With r²SCAN, we obtain for CaAs2O6 in P-31m, No. 162 an electronic part of the relative permittivity (εel) of 3.36, a frequency of the lowest Γ-point optical mode of 193 cm-1 and a highest optical phonon frequency for q → 0 including the nonanalytic term of 783 cm-1.